r2SCAN+rVV10 gives the reaction La-O + CH3OH → La-OCH3 + H-O of one molecule with one La-O bond in amorphous La2Si2O7 (at one 2.16 Å bond picked for a low transition state and for a low product, with the attacked La bonded to 6 O, and the leaving O to 3 La at angles of 127° and 138° to the bond, with the molecule beside it, before it reacts) (remark: a learned potential made the glass; other bonds change too; the starting state may be no true minimum) a q_Bader(attacked La) of 2.19 e, a Bader charge on the leaving O atom of -1.31 e, a Bader effective charge of the O atom originating from the molecule of -1.25 e and a Bader charge q(H) of the transferred atom of 0.66 e.